amorphous InGaZnO_x (In/Ga/Zn molar ratio 1/1/2), O atom (of those within 4 Å) whose 1s level changes most at an O vacancy (charge +2)
functional: LAK with a full core hole on r2SCAN geometries
remark: such values missed their lab check; a learned potential made the glass; some sites aren't minima in HSE06; most sites include a lasting rearrangement of the glass
scatter (1σ) of the centroid of the O K-edge absorption (over 35 sites): 0.24 eV
centroid of the O K-edge absorption (over 528 to 548 eV, with 1 eV broadening, calibrated to ZnO's measured peak, mean over the 3 sites where it's bonded to 1 Ga and 2 Zn): 538.59 eV
centroid of the O K-edge absorption (over 528 to 548 eV, with 1 eV broadening, calibrated to ZnO's measured peak, mean over the 5 sites where it's bonded to 1 Ga and 3 Zn): 538.45 eV
centroid of the O K-edge absorption (over 528 to 548 eV, with 1 eV broadening, calibrated to ZnO's measured peak, mean over the 3 sites where it's bonded to 2 In and 2 Zn): 538.17 eV
centroid of the O K-edge absorption (over 528 to 548 eV, with 1 eV broadening, calibrated to ZnO's measured peak, mean over the 3 sites where it's bonded to 1 In, 1 Ga and 1 Zn): 538.46 eV
centroid of the O K-edge absorption (over 528 to 548 eV, with 1 eV broadening, calibrated to ZnO's measured peak, mean over the 5 sites where it's bonded to 1 In, 1 Ga and 2 Zn): 538.45 eV